{"formula": "Cs3Na3As2", "sg": "R-3m", "case": "neutral Na vacancy (V_Na), 32 atoms per supercell", "xc": "r²SCAN+D3(BJ)", "total spin magnetic moment of the cell [μB]": 1, "maximum site-projected spin moment [μB]": 0.271}
{"formula": "NaMnBi", "sg": "P4/nmm", "case": "neutral Mn interstitial (Mn_i), 24 atoms per supercell", "xc": "PBEsol", "remark": "doubtful: the moment doesn't fit the electron count, so bands are partly filled on this k-mesh", "total spin magnetic moment of the cell [μB]": 3.324, "maximum site-projected spin moment [μB]": 3.807}
{"formula": "cation-ordered rock-salt lithium orthoniobate", "case": "P on the O site (P_O) (next to 3 Li and 3 Nb), 1 of 16 replaced", "xc": "mTASK", "total spin magnetic moment of the cell [μB]": 1, "maximum site-projected spin moment [μB]": 0.357}
{"formula": "CrSbS3", "sg": "Pnma", "case": "P substituting for S (next to 2 Cr and 1 Sb), 1 in 24", "xc": "LDA", "total spin magnetic moment of the cell [μB]": 23, "maximum site-projected spin moment [μB]": 3.199}
{"formula": "Al6C3N2", "sg": "R-3m", "case": "vanadium on the Al site (next to 1 N), 1 of 24 replaced", "xc": "CAM-B3LYP", "remark": "doubtful: the moment doesn't fit the electron count, so bands are partly filled on this k-mesh", "total spin magnetic moment of the cell [μB]": 2.5, "maximum site-projected spin moment [μB]": 1.782}
{"formula": "CdZnTe2", "sg": "P1", "case": "Mn on the Zn site (Mn_Zn) (site 3 of 4), 1 of 8 replaced", "xc": "r²SCAN+rVV10", "total spin magnetic moment of the cell [μB]": 5, "maximum site-projected spin moment [μB]": 4.508}
{"formula": "Ba3SrTa2O9", "sg": "P-3m1", "case": "C on the O site (C_O) (6-fold site), 11.1% C doping", "xc": "r²SCAN+rVV10", "total spin magnetic moment of the cell [μB]": 2}
{"formula": "Ca2LuSbO6", "sg": "R-3", "case": "neutral Ca vacancy, 40-atom cell", "xc": "AM05", "total spin magnetic moment of the cell [μB]": 2, "maximum site-projected spin moment [μB]": 0.202}
{"formula": "H2FePO5", "sg": "C2/c", "case": "Ni substituting for Fe, 1 in 4", "xc": "LDA", "remark": "not the ground state; doubtful", "total spin magnetic moment of the cell [μB]": 14, "maximum site-projected spin moment [μB]": 4.149}
{"formula": "SiSe2", "sg": "P21/c", "case": "Re substituting for Si (site 2 of 2), 1 in 8", "xc": "LDA", "total spin magnetic moment of the cell [μB]": 1.001, "maximum site-projected spin moment [μB]": 0.597}
{"formula": "AlTiNbO6", "sg": "Cc", "case": "Cd on the Al site (Cd_Al), 1 of 4 replaced", "xc": "r²SCAN+rVV10", "total spin magnetic moment of the cell [μB]": 1, "maximum site-projected spin moment [μB]": 0.686}
{"formula": "SrCa5S6", "sg": "C2/m", "case": "Bi on the S site (Bi_S) (site 1 of 2), 1 of 18 replaced", "xc": "r2SCAN", "total spin magnetic moment of the cell [μB]": 1, "maximum site-projected spin moment [μB]": 0.431}
{"formula": "ScCo4Al", "sg": "F-43m", "xc": "r2SCAN", "total spin magnetic moment of the cell [μB]": 23.53, "maximum site-projected spin moment [μB]": 1.704}
{"formula": "cesium nickel trifluoride", "sg": "R3m", "case": "neutral Cs vacancy (V_Cs) (site 1 of 2), 30 atoms per supercell", "xc": "r²SCAN+rVV10", "remark": "doubtful: the moment doesn't fit the electron count, so bands are partly filled on this k-mesh", "total spin magnetic moment of the cell [μB]": 4.722, "maximum site-projected spin moment [μB]": 1.892}
{"formula": "MgCdZn4S6", "sg": "R3", "case": "neutral Cd vacancy (V_Cd), 48 atoms per supercell", "xc": "r²SCAN+rVV10", "total spin magnetic moment of the cell [μB]": 2, "maximum site-projected spin moment [μB]": 0.266}
{"formula": "Rb3NaRu2O8", "sg": "P-3m1", "case": "neutral O vacancy (V_O) (2-fold site), 42 atoms per supercell", "xc": "N12", "total spin magnetic moment of the cell [μB]": 12, "maximum site-projected spin moment [μB]": 1.183}